First-principles data

According to r2SCAN+rVV10, Ba3TbInS6 in R-3c has a volume per atom of 27 Å^3/atom. According to r2SCAN+rVV10, MnTh2Se5 in No. 15 has a volume per atom of 25 Å^3/atom. According to r²SCAN, Co12Ni17 in No. 217 has a volume per atom of 11 Å^3/atom. According to r²SCAN, Li11Nb12O36 in No. 1 has a volume per atom of 11 Å^3/atom. According to r2SCAN+rVV10, Tl2Pb3I8 in No. 12 has a volume per atom of 46 Å^3/atom. According to r2SCAN+rVV10, Ti2SiAsTe2 in No. 115 has a volume per atom of 21 Å^3/atom. According to r²SCAN, Pt5InSn in No. 123 has a volume per atom of 18 Å^3/atom. According to r2SCAN+U, Ra2La2NiW2O12 in No. 166 has a volume per atom of 14 Å^3/atom. At the r²SCAN level, Tl5YF8 in No. 82 shows a volume per atom of 18 Å^3/atom. At the r²SCAN level, TiRh2 in No. 65 shows a volume per atom of 14 Å^3/atom. According to r2SCAN+rVV10, Cs2Ag2PuTe4 in C2/m has a volume per atom of 35 Å^3/atom. At the r²SCAN level, Nb2FePdSn2 in No. 122 shows a volume per atom of 19 Å^3/atom. At the r2SCAN+rVV10 level, Cu2MoTe4 in I-42m shows a volume per atom of 28 Å^3/atom. According to r²SCAN, PtZn2Ga in P63/mmc has a volume per atom of 16 Å^3/atom. According to r²SCAN, YPdZnGa2 in No. 119 has a volume per atom of 18 Å^3/atom. According to r²SCAN, Sr2CuGe2 in No. 12 has a volume per atom of 25 Å^3/atom.